First-principles data

| compound | system | theory | remark | reaction energy (each species adsorbed separately) [eV] |
|---|---|---|---|---|
| reaction SiH4* + F* → SiH3* + HF* on Mo(110) precovered with 7.1 F per nm² | simulation cell of 1.12 nm² in the surface plane | rev-vdW-DF2 | not checked against measurements; the layer rearranges into a higher form than its reference, and a lower one may exist; an adsorbed state may be short-lived; it may split as it lands | 0.88 |